{"compound": "δ′-NbN", "space_group": "P63/mmc", "method": "HSE06", "density of states within about 0.4 eV of the Fermi energy [states/eV per atom]": 0.222}